First-principles data

With r2SCAN+rVV10, we obtain for the etch step (*Ge)(*GeH)2Ge• + PF5(g) → (*Ge)(*GeH)2GeF + PF4(g) (the dangling bond taking F from PF5) on (110)-oriented germanium in which every top surface atom carries one H atom (1.36 nm² cell) (remark: its k-points omit Γ, so the gap may be too wide) a position of the slab's lowest empty electronic level after the step and loss of any gaseous product (vacuum level set to zero) of -3.05 eV.
With HSE06-D3(BJ)//r2SCAN+rVV10, we obtain for the reaction O-H* + SiI4 → O-SiI3* + HI (first ligand exchange) on a-SiO2 surface with an areal OH density of 4.1 × 10¹⁴ cm⁻² (1.45 nm² cell) (remark: one patch of a glass that a learned potential made) a slab ε_LUMO referenced to the vacuum level (after the step, any evolved gas removed) of -2.66 eV.